| Crystal | System | Method | Remark | Result |
|---|---|---|---|---|
| bare, unpassivated (10-10) GaN | B atom (in B2H6; bonded to 4 H) of reacted B2H6 (rearranged), θ = 1.01 nm⁻² | HSE06 ΔSCF on r²SCAN+rVV10 geometries | its lab check passed, but had no case like this; other products may be lower | core-level B 1s binding energy (from the vacuum level of the adsorbate-free surface, calibrated to one measured line) 193.86 eV |
| clean a-Al<sub>2</sub>O<sub>3</sub> slab | B atom (bonded to 3 Cl, and to O of the surface) of intact adsorbed BCl3, θ = 0.90 nm⁻² | PBEsol ΔSCF on r²SCAN+rVV10 geometries | its lab check passed, but had no case like this; one small patch, and a learned potential made the glass; at best metastable, as a reacted form is lower; a bond of the surface opens | core-level B 1s binding energy (from the vacuum level of the adsorbate-free surface, calibrated to one measured line) 199.15 eV |
| bare Pnma-NiSi(010) (shortest cell edge along b) | B atom (bonded to 3 H, and to Si and 2 Ni of the surface) of intact adsorbed BH3, θ = 0.89 nm⁻² | r²SCAN ΔSCF on r²SCAN+rVV10 geometries | its lab check passed, but had no case like this; the thin slab distorts; the surface is metastable, as it has a lower form | core-level B 1s binding energy (from the Fermi level, calibrated to one measured line) 188.66 eV |